Calculated properties

PBEsol + Kubo-Greenwood run on cobalt disilicide [Fm-3m], Ag randomly substituted for Co, 2.9 per 100 lattice sites, or 9% of the Co sites, atoms at rest, averaged over directions (remark: the extrapolation to zero broadening is over 20% unsure) finished: residual electrical resistivity = 8.8 μΩ-cm, ρ_res/c (c = defect concentration) = 3.0 μΩ cm per % of sites
LDA + Kubo-Greenwood on PBEsol geometries run on tungsten [Im-3m], Ir randomly substituted for W, 12.0 per 100 lattice sites, atoms at rest, averaged over directions finished: residual electrical resistivity = 49.2 μΩ-cm, ρ_res/c (c = defect concentration) = 4.1 μΩ cm per % of sites